Computed values

Calculations on calcium-ferrite-type CaCr2O4 with HSE06 yield a calculated band gap of 4.67 eV.
With r²SCAN, we obtain for Ni2ZrSi2 (P4/nmm, tetragonal) a DOS at E_F of 0.36 per eV per atom.
With r²SCAN, we obtain for HgCuKF6 (P312, trigonal) a V_zz(K) of -0.63 ×10²¹ V/m², a (V_xx − V_yy)/V_zz at the K site of 0.00, a K NQCC (absolute value) of 0.914 MHz, a highest-frequency K NQR line of 0.457 MHz, a V_zz(Cu) of -0.27 ×10²¹ V/m² and a (V_xx − V_yy)/V_zz at the Cu site of 0.00.
With r2SCAN+U, we obtain for Sr3Co2TiO9 (C2) an elastic modulus c46 of -5.9 GPa.